formula	symmetry	theory	remark	result	lab value
Cr2GeHfSe6	Fdd2, orthorhombic	DFT-r2SCAN	-	max. atomic moment 3.00 μB; μ_0M_s 0.31 T; energy advantage of parallel spin alignment over the best alternative arrangement 10 meV per magnetic atom	-
ZrNb3Fe8	P-4m2	DFT-PBEsol	the magnetic order is undecided	max. atomic moment 1.26 μB; μ_0M_s 0.00 T; absolute spin polarisation at the Fermi level 0.00 %; energy advantage of parallel spin alignment over the best alternative arrangement -2 meV per magnetic atom	-
Mg7O8V	Pmmm, orthorhombic	r²SCAN+U	-	max. atomic moment 2.20 μB; μ_0M_s 0.00 T; energy advantage of parallel spin alignment over the best alternative arrangement -142 meV per magnetic atom	-
Fe2O19Ti8	Amm2, orthorhombic	r²SCAN+U	-	max. atomic moment 4.00 μB; μ_0M_s 0.00 T; energy advantage of parallel spin alignment over the best alternative arrangement -159 meV per magnetic atom	-
As8Mn7Ni8Ta	F-43m, cubic	DFT-r2SCAN	-	max. atomic moment 3.85 μB; μ_0M_s 0.97 T; absolute spin polarisation at the Fermi level 100 %; energy advantage of parallel spin alignment over the best alternative arrangement 60 meV per magnetic atom	-
CoN3Sr4	P2/m, monoclinic	DFT-r2SCAN	the magnetic order is undecided	max. atomic moment 2.06 μB; μ_0M_s 0.00 T; absolute spin polarisation at the Fermi level 0.00 %; energy advantage of parallel spin alignment over the best alternative arrangement -2 meV per magnetic atom	-
BeCo2Ti	R-3m, rhombohedral	DFT-r2SCAN	the magnetic order is undecided	max. atomic moment 1.37 μB; μ_0M_s 0.49 T; absolute spin polarisation at the Fermi level 44 %; energy advantage of parallel spin alignment over the best alternative arrangement 1 meV per magnetic atom	-
Nb3Te4V2	C2/m, monoclinic	DFT-PBEsol	the magnetic order is undecided	max. atomic moment 0.49 μB; μ_0M_s 0.00 T; absolute spin polarisation at the Fermi level 0.00 %; energy advantage of parallel spin alignment over the best alternative arrangement -2 meV per magnetic atom	-
Fe10O30V9	P1, triclinic	r²SCAN+U	-	max. atomic moment 3.90 μB; μ_0M_s 0.81 T; energy advantage of parallel spin alignment over the best alternative arrangement -106 meV per magnetic atom	-
CrLiS2	P63mc, hexagonal	DFT-r2SCAN	-	max. atomic moment 2.74 μB; μ_0M_s 0.00 T; energy advantage of parallel spin alignment over the best alternative arrangement -7 meV per magnetic atom	CrLiS2 (phase not stated): ordered moment 2.26 μB (for Cr, 4.2 K)
Cu2F6Fe	Cmcm, orthorhombic	r²SCAN+U	the magnetic order is undecided	max. atomic moment 3.53 μB; μ_0M_s 0.00 T; energy advantage of parallel spin alignment over the best alternative arrangement 0.0 meV per magnetic atom	-
HfNSc2	P63/mmc, hexagonal	DFT-r2SCAN	the magnetic order is undecided	max. atomic moment 0.40 μB; μ_0M_s 0.13 T; absolute spin polarisation at the Fermi level 11 %; energy advantage of parallel spin alignment over the best alternative arrangement 0.0 meV per magnetic atom	-